DFT results

Formula	Space group	Functional	Remark	Volume [A^3/atom]
monoclinic Rb2NbBr2I4	C2/m, monoclinic	PET-OMAD-S (machine-learned potential)	-	36.7
rhombohedral Ag3PO3	R3c, rhombohedral	DFT-PBEsol	-	13.3
tetragonal Co2Ni3	I4/mmm, tetragonal	DFT-r2SCAN	-	10.6
monoclinic InAl3Ga2Te3Se3	Cm, monoclinic	r2SCAN+D3(BJ)	-	29.1
Ti3Ni4Ge2Sn2	Immm	DFT-PBEsol	-	15.0
orthorhombic Ca3MgIn	Cmcm, orthorhombic	DFT-PBEsol	-	30.7
Ta3WCo6	P1	EAM (force field)	doubtful: it relaxed to a cell whose proportions differ from the given one's by over 8%	13.3
cubic V4CoOs3	Im-3m, cubic	DFT-PBEsol	-	13.0